Computed values

Calculations on a-GeTeS (atomic ratio Ge:Te:S = 24:26:50) with r²SCAN+rVV10 (remark: a learned potential made the glass) yield a mass per unit volume of 3.578 g/cm3, a modulus of elasticity of 15.2 GPa, an average atomic coordination of 2.51, a mean bond length of 2.353 Å and a formation energy relative to the pure elements of -0.171 eV atom⁻¹.
With r²SCAN+rVV10, we obtain for a-In–Si–Ga–O (22.3 at.% In, 10.6 at.% Si, 4.9 at.% Ga and 62.1 at.% O) (remark: a learned potential made the glass) a mass per unit volume of 5.371 g/cm3, a modulus of elasticity of 80.3 GPa, an average cation coordination number of 5.02, a mean bond length of 2.006 Å and a formation energy relative to the pure elements of -2.17 eV atom⁻¹.
With r²SCAN, we obtain for a-Hf–Ti–Y–O (20.1 at.% Hf, 9.9 at.% Ti, 4.1 at.% Y and 66 at.% O) (remark: a learned potential made the glass) a static dielectric constant of 20.8.
With r²SCAN+rVV10, we obtain for a-SiC:H (5 at.% Si, 85 at.% C and 10 at.% H, mass density 2.959 g cm⁻³) (remark: a learned potential made the glass) a modulus of elasticity of 538 GPa, an average atomic coordination of 3.68, a mean bond length of 1.566 Å, a formation energy relative to the pure elements of 0.501 eV atom⁻¹ and a pressure of 12 GPa.
Calculations on a-SnAsSbTe (atomic ratio Sn:As:Sb:Te = 9:50:9:32) with r²SCAN+rVV10 (remark: a learned potential made the glass) yield a mass per unit volume of 5.586 g/cm3, a modulus of elasticity of 26.6 GPa, an average atomic coordination of 2.84, a mean bond length of 2.696 Å and a formation energy relative to the pure elements of 0.0624 eV atom⁻¹.
With r²SCAN, we obtain for FeNiP amorphous alloy (atomic ratio Fe:Ni:P = 45:40:15) (remark: a learned potential made the glass) a mass per unit volume of 7.729 g/cm3, an average atomic coordination of 12.3, a mean bond length of 2.530 Å and a formation energy relative to the pure elements of -0.125 eV atom⁻¹.
Calculations on a-AsS (atomic ratio As:S = 54:46) with HSE06 (remark: a learned potential made the glass) yield a theoretical electronic band gap ignoring tail states of 2.35 eV.
With r²SCAN with HSE06's shift, we obtain for a-Al–B–Mg–Si–O–N (18.8 at.% Al, 11 at.% B, 5.7 at.% Mg, 5.3 at.% Si, 55.7 at.% O and 3.6 at.% N) (remark: a learned potential made the glass) a theoretical Tauc gap of 5.98 eV and a refractive index at a wavelength of 633 nm of 1.631.